Formula & Symmetry & Method & Result \\
\hline
tetragonal Na$_2$CaPuF$_8$ & I$\bar{4}$m2, No. 119 & r2SCAN meta-GGA & Pu spin moment magnitude (with SOC) 3.44 μB; total spin magnetic moment with spin-orbit coupling 3.85 μB per formula unit \\
LiTl2MoF6 & Fm-3m & r²SCAN+U & Mo spin moment magnitude (with SOC) 1.75 μB; total spin magnetic moment with spin-orbit coupling 3.00 μB per formula unit \\
Na2Sr2NpO6 & C2/m & r²SCAN+U & Np spin moment magnitude (with SOC) 0.98 μB; total spin magnetic moment with spin-orbit coupling 0.95 μB per formula unit \\
monoclinic KScNpCl$_6$ & C2/c, No. 15 & r²SCAN+U & Sc spin moment magnitude (with SOC) 0.49 μB; Np spin moment magnitude (with SOC) 3.68 μB; total spin magnetic moment with spin-orbit coupling 4.88 μB per formula unit \\
monoclinic K$_3$Mn$_2$PaSe$_6$ & C2/m, No. 12 & r²SCAN+rVV10 & Mn spin moment magnitude (with SOC) 4.44 μB \\
trigonal RbCrVI$_6$ & P312, No. 149 & r²SCAN+U+rVV10 & Cr spin moment magnitude (with SOC) 3.25 μB; V spin moment magnitude (with SOC) 2.66 μB; total spin magnetic moment with spin-orbit coupling 6.02 μB per formula unit \\
TlMnRuO6 & P312 & r2SCAN meta-GGA & Mn spin moment magnitude (with SOC) 2.45 μB; Ru spin moment magnitude (with SOC) 1.45 μB \\
KYb3F10 & Fm-3m & r2SCAN meta-GGA & Yb spin moment magnitude (with SOC) 0.89 μB; total spin magnetic moment with spin-orbit coupling 2.75 μB per formula unit \\